DFT results

Q: What does r2SCAN give for the (100) face of AlInSe2 (I4/mcm) (t_film = 12.2 Å) (remark: doubtful)?
A: The average DOS within approximately ±0.2 eV of the Fermi level is 0.160 states/eV per atom.

Q: What does LDA give for a sheet of Ti3Te2 (I4/mmm) (3 layers)?
A: The average DOS within approximately ±0.2 eV of the Fermi level is 0.850 states/eV per atom.

Task: estimate the r2SCAN result for the (001) face of ZnCu4Ni4 (I4/mmm) (t_film = 3.6 Å).
Answer: average DOS within approximately ±0.2 eV of the Fermi level 1.367 states/eV per atom

Q: What does HSE06 give for CoYSi (P4/nmm)?
A: The average DOS within approximately ±0.2 eV of the Fermi level is 0.205 states/eV per atom.

Q: What does HSE12 give for the (10-10) face of Hf2As (P-62m) (t_film = 6.2 Å)?
A: The average DOS within approximately ±0.2 eV of the Fermi level is 0.255 states/eV per atom.

Q: What does r2SCAN give for the (110) face of Mn3MoTi2 (P4/mmm) (t_film = 8.3 Å) (remark: doubtful)?
A: The average DOS within approximately ±0.2 eV of the Fermi level is 0.911 states/eV per atom, the degree of spin polarisation around EF is -25.02 % and the largest local magnetic moment (spin contribution) is 3.161 μB.

Q: What does TM give for the (110) face of Au3RhHf2 (P4mm) (t_film = 7.4 Å)?
A: The average DOS within approximately ±0.2 eV of the Fermi level is 0.602 states/eV per atom.

Q: What does HSE03 give for the (10-11) face of Mo3N2 (R-3c) (t_film = 8.3 Å)?
A: The average DOS within approximately ±0.2 eV of the Fermi level is 0.543 states/eV per atom.

Q: What does PBEsol give for the (11-20) face of Zn2CuAg (R-3m) (t_film = 6.9 Å) (remark: doubtful)?
A: The average DOS within approximately ±0.2 eV of the Fermi level is 0.407 states/eV per atom.

Task: estimate the HSE06 result for the (10-10) face of Ni2YMgSi2 (P-3m1) (t_film = 17.4 Å).
Answer: average DOS within approximately ±0.2 eV of the Fermi level 0.394 states/eV per atom

Task: estimate the PBEsol result for Ba2Rh (P-3m1) (remark: doubtful).
Answer: average DOS within approximately ±0.2 eV of the Fermi level 0.627 states/eV per atom

Task: estimate the PBEsol result for a film with its surfaces parallel to the (001) planes of Ni4S (~10 Å thick).
Answer: average DOS within approximately ±0.2 eV of the Fermi level 1.230 states/eV per atom

Task: estimate the r2SCAN result for the (001) surface of Mg4PdBi (C2/c) (10.5 Å film).
Answer: average DOS within approximately ±0.2 eV of the Fermi level 0.290 states/eV per atom

Task: estimate the PBEsol result for the (11-20) face of WC-type TaN (t_film = 5.9 Å).
Answer: average DOS within approximately ±0.2 eV of the Fermi level 0.561 states/eV per atom

Task: estimate the HSE06 result for the (010) face of Al4La3Ge2 (C2/m) (t_film = 8.6 Å).
Answer: average DOS within approximately ±0.2 eV of the Fermi level 0.410 states/eV per atom

Task: estimate the r2SCAN+D4 result for the (110) face of Al3CuAg (I4mm) (t_film = 4.0 Å) (remark: doubtful).
Answer: average DOS within approximately ±0.2 eV of the Fermi level 0.419 states/eV per atom